First-principles data

Vac_Sc in scandium trialuminide (space group No. 221) was studied in r²SCAN + defect scattering theory (remark: not checked against measurements), where its residual resistivity per atomic percent in the dilute limit equals 13.2 μΩ cm per at.%.